First-principles data

| crystal | system | method | remark | result |
|---|---|---|---|---|
| amorphous SiO2 (OH/Si = 1/6, modeled as Si36O75H6) | reaction Si-O + NH3 → Si-NH2 + H-O of one molecule with one Si-O bond, breaking one 1.63 Å bond, chosen for its low saddle-point energy, between an attacked Si with 4 O ligands and a leaving O linking 2 Si at an angle of 138° | PBE0-D3(BJ) on r2SCAN+rVV10 geometries | barely checked against measurements; the glass is a bond-switching model; probably about 0.2 eV too low, to judge by coupled cluster on molecules | ETS (vs. free gas + empty glass) 0.24 eV; ETS − E(lowest state of the molecule beside the bond) 0.78 eV |
| amorphous SiO2 | reaction Si-O + CH3OH → Si-OCH3 + H-O of one molecule with one Si-O bond, at one 1.62 Å bond picked as typical, with the attacked Si bonded to 4 O, and the leaving O to 2 Si at an angle of 142° to the bond | r2SCAN+rVV10 | barely checked against measurements; a learned potential made the glass; probably about 0.2 eV too low, to judge by coupled cluster on molecules | ETS (vs. free gas + empty glass) 1.27 eV; ETS − E(lowest state of the molecule beside the bond) 1.84 eV |
| Ru (0001), bare | reaction Ru(PhEt)(Et-chd) → Ru(PhEt)* + Et-chd* (Ru(PhEt)(Et-chd) = (1-ethyl-1,4-cyclohexadiene)(ethylbenzene)ruthenium) at a full inhibitor layer of butylphosphonic acid (bound by BuPO3H2 → PC4H10O3* + ½ H2; 5.7 per nm²), supercell area of 1.57 nm² | rev-vdW-DF2//r2SCAN+rVV10 | not checked against measurements; a surface atom is drawn up, over an unknown barrier; from a constrained structure, not a true saddle; its electronic state is in doubt; the reference layer relaxed to a lower form | ΔETS (vs. separated reactants) 6.84 eV; change in transition-state energy due to the inhibitor (inhibited − uninhibited, most favorable site on each) 8.50 eV |
| a-Si3N4 with 4.3 NH2/nm² and 4.3 NH/nm² | reaction Mo(CO)6 → MoC6O6(NH2)* (in which the surface's Si-N bond parts, with what it took from the surface in brackets) at a full inhibitor layer of CF3COOH (bound by CF3COOH + NH2* → C2O2F3* + NH3; 3.4 per nm²), less one molecule per cell,, supercell area of 1.16 nm² | r2SCAN+rVV10 | not checked against measurements; its edge-sharing tetrahedra may be unusually reactive; one patch of a glass that a learned potential made; the slab has a lower form | ΔETS (vs. separated reactants) 1.42 eV; activation barrier from the adsorbed state 2.11 eV; change in transition-state energy due to the inhibitor (inhibited − uninhibited, most favorable site on each) 0.42 eV; adsorbed-product state energy with respect to the isolated reactants -0.37 eV |